Calculated properties

RuAl in Pm-3m, N atoms dispersed at random in the lattice interstices, concentration of 11.8 per 100 host sites, no thermal vibrations, isotropic average / LDA + Kubo-Greenwood on PBEsol geometries (remark: not checked against measurements) / residual resistivity ρ0: 89.9 μΩ cm / specific residual resistivity of the defects ρ0/c: 7.6 μΩ cm per % of sites